Simulation summary

crystal; case; theory; remark; O 1s initial-state CLS (binding-energy scale, perfect-crystal reference) of one atom at a distance of 5.5 Å from the defect centre [eV]
monoclinic hafnium dioxide; sulfur-yttrium pair (S_O–Y_Hf), O site (3 × Hf, 2.04–2.14 Å), q = +1; r2SCAN meta-GGA; such values missed their lab check; 0.33